Calculated properties

Q: What does HSE06 on r2SCAN geometries give for an O atom (bonded to 1 In, 2 Ga and 1 Zn; 3.50 Å from the defect) at interstitial H (charge -1; as H on metal; nearest metals In at 1.9 Å, In at 2.0 Å, Zn at 2.2 Å, Ga at 3.2 Å and Zn at 3.3 Å) in amorphous InGaZnO4 of low density (5.53 g/cm³) (remark: such values missed their lab check; a learned potential made the glass; usually not the lowest form at this charge)?
A: The NQCC C_Q for ¹⁷O is 2.51 MHz.